Simulation summary

According to HSE06-D3(BJ) on r²SCAN+rVV10 geometries, a bilayer of GaSe-type Ga2SeTe (Te-Ga-Ga-Se from the bottom) on ZrSe2 in AbC BaaB stacking (sites lettered from the bottom, anions in capitals, strained to a common lattice) (remark: not checked against measurements; sensitive to the layer spacing, which this method didn't relax) has an energy relative to AbC AccA stacking of 32.81 meV per unit cell.